Relaxed structures from a DFT study of Ti substituting for Si at the (114)[1-10] symmetric tilt grain boundary in C11b MoSi2

They can include metastable forms and reference structures, such as a clean host or a free molecule. Learned potentials proposed many of the starting structures, and made any amorphous part.

A periodic cell (Mo48Si95Ti), relaxed in r2SCAN with the first 24 atoms held:
144
Lattice="6.792 -5.9819 0 6.792 5.9819 0 0 0 24.0344" pbc="T T T"
Si 7.597 -3.349 0.242
Si 5.333 2.633 0.242
Si 9.861 2.633 0.242
Mo 2.32 -0.952 0.492
Mo 6.848 -0.952 0.492
Mo 11.376 -0.952 0.492
Si 2.655 1.518 0.981
Si 7.183 1.518 0.981
Si 11.711 1.518 0.981
Si 4.716 -1.73 1.651
Si 9.244 -1.73 1.651
Si 6.98 4.252 1.651
Si 2.054 0.121 22.04
Si 6.582 0.121 22.04
Si 11.11 0.121 22.04
Si 6.552 -2.538 22.349
Si 4.288 3.444 22.349
Si 8.816 3.444 22.349
Mo 6.556 -5.119 22.925
Mo 4.292 0.863 22.925
Mo 8.82 0.863 22.925
Si 4.53 -1.563 23.307
Si 9.058 -1.563 23.307
Si 6.794 4.419 23.307
Mo 7.033 -5.2 2.06
Mo 4.769 0.782 2.059
Mo 9.297 0.782 2.061
Si 6.961 -2.632 2.557
Si 9.225 3.35 2.556
Si 4.697 3.35 2.556
Si 2.474 -0.045 3.006
Si 7.004 -0.045 3.007
Si 11.531 -0.046 3.007
Mo 4.724 -3.471 3.511
Mo 9.252 -3.47 3.511
Mo 6.989 2.511 3.511
Si 4.727 -0.896 4.046
Si 9.255 -0.896 4.05
Si 6.991 5.086 4.05
Si 6.985 -4.325 4.488
Si 4.721 1.657 4.485
Si 9.249 1.657 4.488
Mo 2.466 -1.763 4.99
Mo 6.993 -1.761 4.992
Mo 11.521 -1.762 4.987
Si 2.458 0.796 5.5
Si 6.987 0.798 5.503
Si 11.515 0.793 5.502
Si 4.723 -2.614 5.969
Si 9.25 -2.613 5.97
Si 6.988 3.369 5.973
Mo 0.196 -0.045 6.468
Mo 4.721 -0.046 6.457
Mo 9.25 -0.046 6.473
Si 6.979 -3.457 6.999
Si 4.72 2.53 6.995
Si 9.25 2.521 7.001
Si 2.451 -0.888 7.462
Si 6.983 -0.882 7.471
Si 11.513 -0.885 7.468
Mo 2.436 1.66 7.954
Mo 6.986 1.662 7.956
Mo 11.509 1.658 7.959
Si 4.705 -1.728 8.452
Si 9.242 -1.739 8.47
Si 6.981 4.252 8.475
Si 6.969 -5.178 8.917
Si 4.719 0.816 8.884
Si 9.25 0.79 8.911
Mo 6.97 -2.599 9.435
Mo 4.705 3.374 9.386
Mo 9.237 3.352 9.428
Si 2.409 -0.089 9.989
Si 6.953 -0.104 10.04
Si 11.507 -0.105 10.029
Si 4.782 -3.453 10.313
Si 9.277 -3.439 10.336
Si 6.993 2.56 10.335
Mo 4.657 -0.796 10.829
Mo 9.252 -0.884 10.913
Mo 6.997 5.147 10.911
Si 6.905 -4.349 11.323
Si 8.993 1.517 11.29
Si 4.548 1.611 11.267
Si 3.556 -2.608 12.095
Si 6.066 3.347 12.328
Si 8.458 -2.688 12.399
Mo 2.312 0.894 12.494
Mo 6.713 0.937 12.502
Mo 11.284 1.003 12.502
Ti 6.117 -2.005 12.631
Si 10.984 -1.493 12.973
Si 1.867 -1.521 13.094
Si 6.731 -4.317 13.706
Si 4.41 1.704 13.662
Si 8.889 1.688 13.677
Mo 4.271 -0.787 14.065
Mo 8.862 -0.807 14.085
Mo 6.551 5.193 14.106
Si 4.386 -3.324 14.539
Si 8.947 -3.382 14.629
Si 6.64 2.589 14.598
Si 6.585 -0.046 14.932
Si 11.111 0.046 15.034
Si 2.076 0.03 15.056
Mo 4.356 3.459 15.547
Mo 8.87 3.458 15.533
Mo 6.626 -2.54 15.552
Si 6.59 -5.096 16.088
Si 4.364 0.881 16.071
Si 8.855 0.877 16.066
Si 4.345 -1.67 16.514
Si 8.87 -1.662 16.513
Si 6.607 4.314 16.525
Mo 2.078 1.747 17.026
Mo 6.602 1.75 17.011
Mo 11.121 1.763 17.007
Si 2.074 -0.802 17.533
Si 6.602 -0.797 17.508
Si 11.127 -0.798 17.527
Si 6.599 -3.368 17.991
Si 4.339 2.611 17.996
Si 8.862 2.606 17.998
Mo 4.334 0.046 18.491
Mo 8.86 0.047 18.492
Mo 13.387 0.045 18.498
Si 4.331 -2.523 19.021
Si 8.858 -2.524 19.025
Si 6.593 3.455 19.023
Si 2.066 0.889 19.497
Si 6.594 0.888 19.491
Si 11.12 0.893 19.488
Mo 2.066 -1.65 19.985
Mo 6.594 -1.649 19.984
Mo 11.123 -1.649 19.985
Si 6.591 -4.239 20.491
Si 4.329 1.742 20.491
Si 8.856 1.74 20.492
Si 4.322 -0.789 20.93
Si 8.848 -0.788 20.929
Si 6.584 5.193 20.931
Mo 4.334 -3.353 21.429
Mo 8.863 -3.354 21.431
Mo 6.599 2.628 21.43

A periodic cell (Mo48Si95Ti), relaxed in r2SCAN with the first 24 atoms held:
144
Lattice="6.792 -5.9819 0 6.792 5.9819 0 0 0 24.0344" pbc="T T T"
Si 7.597 -3.349 0.242
Si 5.333 2.633 0.242
Si 9.861 2.633 0.242
Mo 2.32 -0.952 0.492
Mo 6.848 -0.952 0.492
Mo 11.376 -0.952 0.492
Si 2.655 1.518 0.981
Si 7.183 1.518 0.981
Si 11.711 1.518 0.981
Si 4.716 -1.73 1.651
Si 9.244 -1.73 1.651
Si 6.98 4.252 1.651
Si 2.054 0.121 22.04
Si 6.582 0.121 22.04
Si 11.11 0.121 22.04
Si 6.552 -2.538 22.349
Si 4.288 3.444 22.349
Si 8.816 3.444 22.349
Mo 6.556 -5.119 22.925
Mo 4.292 0.863 22.925
Mo 8.82 0.863 22.925
Si 4.53 -1.563 23.307
Si 9.058 -1.563 23.307
Si 6.794 4.419 23.307
Mo 7.052 -5.206 2.06
Mo 4.787 0.776 2.061
Mo 9.315 0.776 2.06
Si 6.975 -2.641 2.557
Si 4.711 3.341 2.556
Si 9.24 3.341 2.558
Si 2.496 -0.057 3.007
Si 7.023 -0.057 3.007
Si 11.552 -0.057 3.005
Mo 4.749 -3.484 3.507
Mo 9.277 -3.485 3.509
Mo 7.012 2.498 3.508
Si 9.285 -0.912 4.047
Si 7.022 5.07 4.049
Si 4.758 -0.912 4.051
Si 7.017 -4.343 4.487
Si 4.753 1.639 4.488
Si 9.28 1.639 4.487
Mo 2.501 -1.783 4.991
Mo 7.028 -1.784 4.989
Mo 11.556 -1.785 4.987
Si 2.499 0.772 5.505
Si 7.026 0.772 5.504
Si 11.555 0.771 5.499
Si 4.764 -2.639 5.972
Si 9.294 -2.64 5.97
Si 7.028 3.342 5.973
Mo 0.243 -0.074 6.464
Mo 4.768 -0.073 6.471
Mo 9.295 -0.075 6.459
Si 7.033 -3.494 6.991
Si 4.769 2.496 6.999
Si 9.299 2.494 7
Si 2.507 -0.918 7.473
Si 7.034 -0.922 7.472
Si 11.562 -0.918 7.464
Mo 11.562 1.62 7.95
Mo 2.509 1.625 7.968
Mo 7.035 1.624 7.959
Si 9.304 -1.777 8.45
Si 4.775 -1.776 8.47
Si 7.036 4.213 8.463
Si 7.048 -5.224 8.907
Si 4.788 0.76 8.912
Si 9.307 0.76 8.9
Mo 7.019 -2.672 9.407
Mo 4.768 3.336 9.4
Mo 9.287 3.33 9.417
Si 7.07 -0.163 10.024
Si 2.531 -0.133 10.024
Si 11.589 -0.138 10.02
Si 4.78 -3.489 10.322
Si 7.042 2.517 10.34
Si 9.327 -3.456 10.363
Mo 4.839 -0.906 10.916
Mo 9.369 -0.89 10.87
Mo 7.098 5.077 10.894
Si 6.765 -4.496 11.29
Si 4.561 1.542 11.28
Si 9.02 1.521 11.289
Si 3.688 -2.648 12.216
Ti 8.027 -2.574 12.267
Si 5.988 3.383 12.275
Mo 2.278 0.886 12.488
Mo 11.175 0.916 12.531
Mo 6.72 0.978 12.524
Si 10.814 -1.604 12.976
Si 1.854 -1.544 13.044
Si 6.218 -1.4 13.114
Si 6.554 -4.252 13.612
Si 8.85 1.733 13.683
Si 4.348 1.751 13.663
Mo 4.18 -0.769 14.11
Mo 8.82 -0.739 14.124
Mo 6.508 5.21 14.088
Si 4.318 -3.351 14.566
Si 8.905 -3.343 14.553
Si 6.594 2.648 14.576
Si 1.972 0.07 15.025
Si 11.091 0.056 15.024
Si 6.562 0.088 15.062
Mo 6.556 -2.483 15.494
Mo 4.313 3.484 15.546
Mo 8.822 3.495 15.538
Si 6.551 -5.062 16.051
Si 4.284 0.91 16.075
Si 8.835 0.918 16.08
Si 4.299 -1.645 16.523
Si 8.832 -1.635 16.507
Si 6.567 4.349 16.512
Mo 8.815 -4.19 16.995
Mo 6.558 1.782 17.02
Mo 11.092 1.786 17.014
Si 2.036 -0.772 17.525
Si 6.563 -0.781 17.526
Si 11.095 -0.773 17.528
Si 6.568 -3.346 17.986
Si 4.302 2.632 17.997
Si 8.829 2.631 18
Mo 4.299 0.066 18.492
Mo 8.83 0.065 18.496
Mo 13.359 0.07 18.49
Si 4.303 -2.509 19.025
Si 8.833 -2.506 19.021
Si 6.567 3.478 19.024
Si 2.039 0.907 19.489
Si 6.57 0.906 19.493
Si 11.098 0.906 19.491
Mo 2.047 -1.635 19.984
Mo 6.575 -1.636 19.981
Mo 11.102 -1.636 19.984
Si 6.576 -4.229 20.489
Si 4.312 1.751 20.492
Si 8.84 1.751 20.492
Si 4.308 -0.78 20.93
Si 8.835 -0.779 20.93
Si 6.572 5.204 20.928
Mo 4.324 -3.346 21.431
Mo 8.852 -3.346 21.428
Mo 6.588 2.635 21.431

A periodic cell (Mo48Si95Ti), relaxed in r2SCAN with the first 24 atoms held:
144
Lattice="6.792 -5.9819 0 6.792 5.9819 0 0 0 24.0344" pbc="T T T"
Si 7.597 -3.349 0.242
Si 5.333 2.633 0.242
Si 9.861 2.633 0.242
Mo 2.32 -0.952 0.492
Mo 6.848 -0.952 0.492
Mo 11.376 -0.952 0.492
Si 2.655 1.518 0.981
Si 7.183 1.518 0.981
Si 11.711 1.518 0.981
Si 4.716 -1.73 1.651
Si 9.244 -1.73 1.651
Si 6.98 4.252 1.651
Si 2.054 0.121 22.04
Si 6.582 0.121 22.04
Si 11.11 0.121 22.04
Si 6.552 -2.538 22.349
Si 4.288 3.444 22.349
Si 8.816 3.444 22.349
Mo 6.556 -5.119 22.925
Mo 4.292 0.863 22.925
Mo 8.82 0.863 22.925
Si 4.53 -1.563 23.307
Si 9.058 -1.563 23.307
Si 6.794 4.419 23.307
Mo 7.044 -5.205 2.06
Mo 4.78 0.777 2.06
Mo 9.308 0.777 2.06
Si 6.97 -2.639 2.555
Si 4.705 3.343 2.554
Si 9.233 3.342 2.554
Si 2.488 -0.055 3.003
Si 7.015 -0.055 3.005
Si 11.543 -0.055 3.004
Mo 4.739 -3.481 3.508
Mo 9.268 -3.482 3.508
Mo 7.003 2.5 3.508
Si 4.745 -0.909 4.046
Si 9.273 -0.908 4.047
Si 7.009 5.074 4.046
Si 7.003 -4.338 4.485
Si 4.74 1.642 4.484
Si 9.268 1.642 4.485
Mo 2.486 -1.78 4.986
Mo 7.014 -1.779 4.99
Mo 11.542 -1.78 4.986
Si 2.483 0.775 5.494
Si 7.01 0.777 5.501
Si 11.537 0.777 5.499
Si 4.747 -2.634 5.968
Si 9.275 -2.633 5.967
Si 7.012 3.348 5.966
Mo 0.222 -0.067 6.46
Mo 4.751 -0.069 6.463
Mo 9.276 -0.067 6.464
Si 7.015 -3.48 6.997
Si 4.75 2.503 6.991
Si 9.277 2.502 6.996
Si 2.485 -0.912 7.461
Si 7.013 -0.912 7.467
Si 11.542 -0.908 7.459
Mo 2.482 1.629 7.945
Mo 7.01 1.629 7.958
Mo 11.541 1.634 7.955
Si 4.747 -1.762 8.466
Si 9.279 -1.754 8.463
Si 7.014 4.219 8.456
Si 7.019 -5.213 8.894
Si 4.756 0.764 8.891
Si 9.28 0.774 8.905
Mo 7.005 -2.648 9.427
Mo 4.742 3.339 9.391
Mo 9.264 3.334 9.402
Si 2.487 -0.137 10.004
Si 7.011 -0.124 10.018
Si 11.541 -0.137 10.005
Si 4.767 -3.456 10.325
Si 9.338 -3.481 10.296
Si 7.035 2.529 10.334
Mo 4.777 -0.88 10.892
Mo 9.308 -0.87 10.888
Mo 7.035 5.089 10.876
Si 4.554 1.542 11.247
Si 6.766 -4.482 11.265
Si 9.057 1.551 11.284
Si 8.155 -2.662 12.122
Si 3.73 -2.643 12.257
Si 5.979 3.37 12.26
Mo 2.253 0.92 12.438
Mo 11.26 0.936 12.51
Mo 6.725 0.96 12.513
Si 10.868 -1.568 12.995
Si 1.858 -1.529 12.977
Si 6.407 -1.51 13.027
Si 6.583 -4.24 13.646
Si 4.399 1.7 13.626
Si 8.863 1.739 13.661
Mo 4.279 -0.798 14.069
Mo 8.79 -0.754 14.061
Mo 6.532 5.197 14.071
Ti 8.931 -3.371 14.521
Si 4.344 -3.353 14.576
Si 6.623 2.64 14.576
Si 2.03 -0.004 15.025
Si 6.557 0.059 15.043
Si 11.106 0.059 15.027
Mo 6.558 -2.484 15.545
Mo 8.85 3.479 15.534
Mo 4.356 3.497 15.563
Si 6.599 -5.057 16.055
Si 4.284 0.926 16.051
Si 8.843 0.9 16.071
Si 8.84 -1.653 16.509
Si 4.319 -1.645 16.512
Si 6.588 4.344 16.509
Mo 6.574 1.776 17.012
Mo 11.102 1.775 17.011
Mo 2.046 1.771 17.058
Si 2.053 -0.788 17.532
Si 6.575 -0.777 17.529
Si 11.11 -0.776 17.53
Si 6.576 -3.352 18.006
Si 4.32 2.632 18.01
Si 8.841 2.625 17.993
Mo 4.312 0.062 18.488
Mo 8.842 0.055 18.483
Mo 13.37 0.062 18.49
Si 4.314 -2.509 19.024
Si 8.843 -2.508 19.033
Si 6.579 3.474 19.024
Si 2.05 0.901 19.496
Si 6.578 0.904 19.491
Si 11.107 0.903 19.492
Mo 2.055 -1.642 19.985
Mo 6.581 -1.635 19.986
Mo 11.111 -1.635 19.989
Si 6.582 -4.232 20.493
Si 4.319 1.75 20.493
Si 8.846 1.749 20.491
Si 4.311 -0.78 20.929
Si 8.841 -0.78 20.931
Si 6.579 5.202 20.929
Mo 4.328 -3.347 21.429
Mo 8.856 -3.348 21.434
Mo 6.592 2.634 21.429

A periodic cell (Mo48Si95Ti), relaxed in r2SCAN with the first 24 atoms held:
144
Lattice="6.792 -5.9819 0 6.792 5.9819 0 0 0 24.0344" pbc="T T T"
Si 7.597 -3.349 0.242
Si 5.333 2.633 0.242
Si 9.861 2.633 0.242
Mo 2.32 -0.952 0.492
Mo 6.848 -0.952 0.492
Mo 11.376 -0.952 0.492
Si 2.655 1.518 0.981
Si 7.183 1.518 0.981
Si 11.711 1.518 0.981
Si 4.716 -1.73 1.651
Si 9.244 -1.73 1.651
Si 6.98 4.252 1.651
Si 2.054 0.121 22.04
Si 6.582 0.121 22.04
Si 11.11 0.121 22.04
Si 6.552 -2.538 22.349
Si 4.288 3.444 22.349
Si 8.816 3.444 22.349
Mo 6.556 -5.119 22.925
Mo 4.292 0.863 22.925
Mo 8.82 0.863 22.925
Si 4.53 -1.563 23.307
Si 9.058 -1.563 23.307
Si 6.794 4.419 23.307
Mo 7.045 -5.203 2.059
Mo 4.782 0.779 2.059
Mo 9.31 0.779 2.059
Si 6.971 -2.637 2.556
Si 4.706 3.345 2.555
Si 9.235 3.344 2.555
Si 2.489 -0.053 3.004
Si 7.017 -0.053 3.005
Si 11.545 -0.053 3.005
Mo 4.741 -3.479 3.508
Mo 9.269 -3.48 3.508
Mo 7.005 2.502 3.507
Si 4.748 -0.906 4.048
Si 9.276 -0.906 4.047
Si 7.011 5.076 4.046
Si 7.006 -4.336 4.485
Si 4.742 1.645 4.485
Si 9.27 1.645 4.485
Mo 2.489 -1.777 4.986
Mo 7.016 -1.776 4.988
Mo 11.545 -1.776 4.987
Si 2.485 0.78 5.498
Si 7.013 0.779 5.499
Si 11.541 0.78 5.5
Si 4.751 -2.63 5.968
Si 9.279 -2.63 5.969
Si 7.014 3.351 5.967
Mo 0.225 -0.064 6.461
Mo 4.754 -0.063 6.464
Mo 9.281 -0.064 6.463
Si 7.018 -3.475 6.998
Si 4.754 2.506 6.995
Si 9.281 2.506 6.995
Si 2.49 -0.907 7.459
Si 7.017 -0.907 7.468
Si 11.545 -0.907 7.463
Mo 2.488 1.635 7.951
Mo 7.016 1.633 7.954
Mo 11.544 1.635 7.955
Si 4.753 -1.756 8.464
Si 9.282 -1.755 8.464
Si 7.016 4.226 8.456
Si 7.021 -5.206 8.9
Si 4.76 0.778 8.905
Si 9.287 0.772 8.9
Mo 7.006 -2.638 9.41
Mo 4.746 3.342 9.402
Mo 9.272 3.339 9.396
Si 2.493 -0.134 9.992
Si 7.017 -0.128 10.017
Si 11.549 -0.127 10.008
Si 4.782 -3.454 10.326
Si 9.322 -3.455 10.314
Si 7.054 2.524 10.316
Mo 4.779 -0.875 10.898
Mo 9.32 -0.872 10.896
Mo 7.043 5.097 10.873
Si 6.79 -4.446 11.284
Si 9.066 1.547 11.28
Si 4.535 1.554 11.296
Si 8.232 -2.638 12.207
Si 5.991 3.322 12.226
Si 3.727 -2.646 12.251
Mo 2.226 0.951 12.434
Mo 6.745 0.932 12.497
Mo 11.28 0.939 12.502
Si 1.854 -1.52 12.959
Si 6.4 -1.528 13.012
Si 10.925 -1.532 12.984
Si 6.652 -4.29 13.681
Si 4.296 1.702 13.689
Si 8.864 1.708 13.655
Mo 4.291 -0.803 14.047
Mo 6.47 5.147 14.032
Mo 8.799 -0.792 14.072
Si 4.362 -3.368 14.562
Si 8.878 -3.303 14.56
Si 6.598 2.607 14.556
Si 6.568 0.045 15.026
Si 11.08 0.045 15.022
Ti 1.984 0.069 15.008
Mo 6.572 -2.5 15.529
Mo 8.845 3.435 15.514
Mo 4.326 3.483 15.531
Si 6.527 -5.074 16.097
Si 4.314 0.904 16.081
Si 8.838 0.899 16.068
Si 4.296 -1.634 16.489
Si 8.846 -1.646 16.512
Si 6.601 4.347 16.489
Mo 2.044 1.786 17.036
Mo 6.572 1.772 17.005
Mo 11.099 1.772 17.007
Si 2.055 -0.781 17.544
Si 6.577 -0.787 17.522
Si 11.104 -0.789 17.524
Si 6.575 -3.351 18.003
Si 4.317 2.631 17.997
Si 8.836 2.624 17.998
Mo 4.322 0.058 18.5
Mo 8.839 0.061 18.49
Mo 13.357 0.058 18.505
Si 4.313 -2.512 19.021
Si 8.842 -2.509 19.029
Si 6.575 3.471 19.02
Si 2.048 0.904 19.501
Si 6.58 0.901 19.491
Si 11.103 0.899 19.494
Mo 2.053 -1.639 19.978
Mo 6.581 -1.641 19.985
Mo 11.109 -1.642 19.985
Si 6.581 -4.233 20.494
Si 4.319 1.749 20.492
Si 8.845 1.747 20.491
Si 4.316 -0.782 20.932
Si 8.84 -0.783 20.929
Si 6.571 5.199 20.934
Mo 4.325 -3.348 21.43
Mo 8.855 -3.349 21.436
Mo 6.593 2.633 21.43

A periodic cell (Mo48Si95Ti), relaxed in r2SCAN with the first 24 atoms held:
144
Lattice="6.792 -5.9819 0 6.792 5.9819 0 0 0 24.0344" pbc="T T T"
Si 7.597 -3.349 0.242
Si 5.333 2.633 0.242
Si 9.861 2.633 0.242
Mo 2.32 -0.952 0.492
Mo 6.848 -0.952 0.492
Mo 11.376 -0.952 0.492
Si 2.655 1.518 0.981
Si 7.183 1.518 0.981
Si 11.711 1.518 0.981
Si 4.716 -1.73 1.651
Si 9.244 -1.73 1.651
Si 6.98 4.252 1.651
Si 2.054 0.121 22.04
Si 6.582 0.121 22.04
Si 11.11 0.121 22.04
Si 6.552 -2.538 22.349
Si 4.288 3.444 22.349
Si 8.816 3.444 22.349
Mo 6.556 -5.119 22.925
Mo 4.292 0.863 22.925
Mo 8.82 0.863 22.925
Si 4.53 -1.563 23.307
Si 9.058 -1.563 23.307
Si 6.794 4.419 23.307
Mo 7.041 -5.203 2.054
Mo 4.778 0.779 2.055
Mo 9.306 0.78 2.056
Si 6.966 -2.635 2.55
Si 4.704 3.346 2.552
Si 9.231 3.344 2.552
Si 2.484 -0.055 2.996
Si 11.541 -0.051 3.002
Si 7.013 -0.05 3.001
Mo 4.735 -3.478 3.505
Mo 9.263 -3.48 3.496
Mo 7.001 2.505 3.506
Si 4.739 -0.902 4.044
Si 9.27 -0.901 4.043
Si 7.007 5.079 4.045
Si 6.998 -4.333 4.477
Si 9.263 1.646 4.483
Si 4.737 1.65 4.48
Mo 2.481 -1.779 4.979
Mo 7.007 -1.769 4.973
Mo 11.541 -1.768 4.977
Si 2.477 0.776 5.476
Si 7.005 0.785 5.499
Si 11.534 0.783 5.498
Si 9.271 -2.622 5.949
Si 4.741 -2.625 5.964
Si 7.006 3.358 5.968
Mo 0.215 -0.06 6.463
Mo 4.745 -0.061 6.458
Mo 9.271 -0.069 6.468
Si 7.001 -3.47 6.965
Si 4.747 2.515 6.977
Si 9.271 2.506 6.995
Si 2.476 -0.915 7.451
Si 7.005 -0.897 7.453
Si 11.537 -0.901 7.464
Mo 2.482 1.627 7.853
Mo 7.007 1.64 7.957
Mo 11.531 1.638 7.954
Si 9.276 -1.763 8.474
Si 4.737 -1.747 8.457
Si 6.997 4.233 8.467
Si 7.037 -5.184 8.914
Si 4.717 0.801 8.921
Si 9.277 0.766 8.905
Mo 6.964 -2.624 9.365
Mo 9.255 3.339 9.397
Mo 4.746 3.358 9.384
Si 2.524 -0.24 10.043
Si 7.015 -0.11 9.996
Si 11.535 -0.122 10.013
Ti 9.178 -3.613 10.306
Si 4.759 -3.461 10.328
Si 7.023 2.54 10.336
Mo 4.815 -0.894 10.899
Mo 9.293 -0.87 10.907
Mo 7.039 5.12 10.921
Si 6.781 -4.394 11.324
Si 4.548 1.563 11.319
Si 9.061 1.554 11.288
Si 3.746 -2.632 12.278
Si 8.279 -2.618 12.338
Si 6.034 3.368 12.308
Mo 11.278 0.95 12.51
Mo 6.726 0.959 12.515
Mo 2.166 0.948 12.608
Si 1.879 -1.534 13.024
Si 6.413 -1.523 13.032
Si 10.937 -1.527 12.996
Si 6.617 -4.259 13.702
Si 4.329 1.708 13.711
Si 8.867 1.723 13.675
Mo 4.294 -0.794 14.097
Mo 8.817 -0.783 14.092
Mo 6.552 5.2 14.107
Si 4.362 -3.358 14.588
Si 8.878 -3.359 14.616
Si 6.619 2.628 14.599
Si 6.58 0.043 15.044
Si 11.11 0.042 15.038
Si 2.048 0.045 15.052
Mo 4.324 3.471 15.549
Mo 8.853 3.469 15.543
Mo 6.586 -2.506 15.562
Si 6.585 -5.083 16.092
Si 4.322 0.895 16.09
Si 8.851 0.901 16.079
Si 4.324 -1.655 16.521
Si 8.852 -1.651 16.525
Si 6.591 4.329 16.524
Mo 2.053 1.766 17.038
Mo 6.58 1.768 17.024
Mo 11.107 1.767 17.021
Si 2.057 -0.789 17.537
Si 6.585 -0.788 17.538
Si 11.112 -0.788 17.534
Si 6.582 -3.36 18.009
Si 4.32 2.622 18.006
Si 8.848 2.62 18.003
Mo 4.317 0.053 18.501
Mo 8.846 0.056 18.499
Mo 13.373 0.053 18.502
Si 4.318 -2.516 19.03
Si 8.846 -2.516 19.032
Si 6.582 3.466 19.031
Si 2.054 0.897 19.502
Si 6.582 0.898 19.498
Si 11.11 0.897 19.497
Mo 2.057 -1.644 19.989
Mo 6.584 -1.643 19.99
Mo 11.113 -1.644 19.989
Si 6.584 -4.237 20.497
Si 4.32 1.746 20.496
Si 8.848 1.745 20.495
Si 4.314 -0.785 20.935
Si 8.842 -0.784 20.933
Si 6.579 5.197 20.935
Mo 4.329 -3.351 21.433
Mo 8.857 -3.351 21.435
Mo 6.593 2.631 21.434

A periodic cell (Mo48Si95Ti), relaxed in r2SCAN with the first 24 atoms held:
144
Lattice="6.792 -5.9819 0 6.792 5.9819 0 0 0 24.0344" pbc="T T T"
Si 7.597 -3.349 0.242
Si 5.333 2.633 0.242
Si 9.861 2.633 0.242
Mo 2.32 -0.952 0.492
Mo 6.848 -0.952 0.492
Mo 11.376 -0.952 0.492
Si 2.655 1.518 0.981
Si 7.183 1.518 0.981
Si 11.711 1.518 0.981
Si 4.716 -1.73 1.651
Si 9.244 -1.73 1.651
Si 6.98 4.252 1.651
Si 2.054 0.121 22.04
Si 6.582 0.121 22.04
Si 11.11 0.121 22.04
Si 6.552 -2.538 22.349
Si 4.288 3.444 22.349
Si 8.816 3.444 22.349
Mo 6.556 -5.119 22.925
Mo 4.292 0.863 22.925
Mo 8.82 0.863 22.925
Si 4.53 -1.563 23.307
Si 9.058 -1.563 23.307
Si 6.794 4.419 23.307
Mo 7.048 -5.204 2.056
Mo 4.784 0.778 2.057
Mo 9.312 0.779 2.057
Si 6.973 -2.637 2.554
Si 4.709 3.344 2.555
Si 9.237 3.344 2.554
Si 2.493 -0.054 3.003
Si 7.02 -0.053 3.004
Si 11.548 -0.054 3.004
Mo 4.744 -3.481 3.505
Mo 9.273 -3.48 3.505
Mo 7.009 2.502 3.506
Si 4.752 -0.907 4.045
Si 9.28 -0.907 4.047
Si 7.016 5.075 4.045
Si 7.011 -4.338 4.482
Si 4.747 1.645 4.484
Si 9.275 1.643 4.485
Mo 2.494 -1.778 4.983
Mo 7.022 -1.777 4.982
Mo 11.551 -1.777 4.984
Si 2.491 0.778 5.494
Si 7.02 0.779 5.499
Si 11.547 0.778 5.498
Si 4.757 -2.632 5.966
Si 9.287 -2.63 5.966
Si 7.021 3.35 5.968
Mo 0.233 -0.066 6.456
Mo 4.76 -0.064 6.46
Mo 9.288 -0.065 6.463
Si 7.025 -3.479 6.985
Si 4.762 2.507 6.993
Si 9.289 2.504 6.994
Si 2.498 -0.91 7.458
Si 7.025 -0.909 7.46
Si 11.553 -0.906 7.467
Mo 2.5 1.631 7.942
Mo 11.551 1.631 7.948
Mo 7.024 1.633 7.954
Si 4.76 -1.759 8.458
Si 9.291 -1.76 8.466
Si 7.025 4.225 8.461
Si 7.037 -5.212 8.893
Si 4.769 0.775 8.899
Si 9.3 0.77 8.906
Mo 7.017 -2.65 9.378
Mo 4.759 3.342 9.398
Mo 9.281 3.337 9.395
Si 2.511 -0.131 10
Si 7.03 -0.137 10.005
Si 11.56 -0.128 10.03
Si 9.337 -3.476 10.315
Si 4.784 -3.446 10.32
Si 7.059 2.528 10.328
Mo 4.804 -0.883 10.899
Mo 9.31 -0.888 10.907
Mo 7.074 5.098 10.888
Si 6.807 -4.429 11.223
Si 9.071 1.548 11.285
Si 4.58 1.563 11.278
Si 8.241 -2.673 12.223
Si 3.75 -2.635 12.259
Si 6.028 3.343 12.265
Mo 2.352 0.925 12.428
Mo 6.77 0.923 12.502
Mo 11.268 0.947 12.5
Si 6.367 -1.558 13.027
Si 1.884 -1.525 13.012
Si 10.927 -1.533 12.997
Ti 6.779 -4.318 13.676
Si 4.373 1.734 13.664
Si 8.889 1.734 13.668
Mo 4.244 -0.765 14.078
Mo 8.81 -0.766 14.08
Mo 6.498 5.104 14.116
Si 4.401 -3.355 14.559
Si 8.952 -3.304 14.579
Si 6.619 2.614 14.58
Si 6.57 0.05 15.029
Si 1.999 0.069 14.995
Si 11.103 0.071 15.015
Mo 4.314 3.47 15.539
Mo 8.845 3.482 15.529
Mo 6.565 -2.477 15.566
Si 6.535 -5.096 16.121
Si 4.302 0.9 16.07
Si 8.842 0.904 16.068
Si 4.301 -1.649 16.516
Si 8.835 -1.635 16.516
Si 6.588 4.32 16.534
Mo 2.043 1.777 17.017
Mo 6.572 1.772 17.017
Mo 11.084 1.776 17.027
Si 2.048 -0.778 17.521
Si 6.569 -0.782 17.53
Si 11.097 -0.785 17.53
Si 6.573 -3.348 18.009
Si 4.308 2.623 17.999
Si 8.835 2.628 17.998
Mo 4.307 0.06 18.494
Mo 8.837 0.06 18.497
Mo 13.364 0.059 18.498
Si 4.308 -2.51 19.027
Si 8.837 -2.512 19.024
Si 6.574 3.467 19.028
Si 2.049 0.903 19.493
Si 6.575 0.9 19.492
Si 11.097 0.903 19.496
Mo 2.049 -1.639 19.986
Mo 6.578 -1.64 19.991
Mo 11.109 -1.641 19.985
Si 6.579 -4.234 20.496
Si 4.316 1.747 20.493
Si 8.843 1.749 20.493
Si 4.31 -0.782 20.931
Si 8.839 -0.782 20.931
Si 6.574 5.198 20.936
Mo 4.326 -3.349 21.434
Mo 8.854 -3.348 21.432
Mo 6.59 2.633 21.432
